First-principles data

trigonal NaTlThCl6 (sodium thallium thorium chloride) in P-31c
functional: r²SCAN+rVV10
Cl 3p orbital occupancy per atom: 5.4
barycentre of the filled part of the Cl 3p band referenced to the valence band edge E_v: -1.85 eV